First-principles data

| formula | symmetry | system | theory | result |
|---|---|---|---|---|
| tetragonal ordered Hf₀.₅Zr₀.₅O₂ | P4̄m2, no. 115 | +0.8% uniaxial strain along [110] | DFT (LDA) | strain-induced change in total energy 0.921 meV/atom; applied uniaxial stress (σ > 0 for tension) 3.804 GPa |
| rhombohedral CdSiN₂ | R3m, no. 160 | +1% biaxial strain in the (0001) plane, other dimensions held | DFT (LDA) | strain-induced change in total energy 1.694 meV/atom; direction-averaged in-plane stress σ_ip (positive for tension) 3.304 GPa |
| anatase TiO2 | I41/amd | -1% biaxial strain in the (001) plane | DFT (LDA) | strain-induced change in total energy 2.110 meV/atom; direction-averaged in-plane stress σ_ip (positive for tension) -2.897 GPa |
| trigonal ordered Cd₀.₅Hg₀.₅Te | P3m1, no. 156 | +1.8% shear strain between [11-20] and [1-100] | Stillinger-Weber (force field) | strain-induced change in total energy 0.594 meV/atom; σ_shear 0.311 GPa |